Calculated properties

ordered K1.5Na0.5CrO4 (P-3m1, #164), neutral O vacancy defect (site 2 of 2), 28-atom cell, from the pure elements; PBE; E_f: 4.25 eV
CaPd3Zn2 (P6/mmm, #191); PET-OMat-S (machine-learned potential); E_f: -0.63 eV/atom
Al2TaNbO8 (Cm); WC (remark: doubtful); directionally averaged hole effective mass (harmonic mean): 1.301 m_0
CdZr3 (Pm-3m, #221), (111) facet, 5.1 Å film; PBEsol; surface formation energy: 1.70 J m-2